First-principles data

Formula, Case, Method, θ_max(Cl–Hf–S) [degrees]
gaseous HfCl4(SMe2), name: tetrachloro(dimethyl sulfide)hafnium, ωB97X-D3(BJ), 176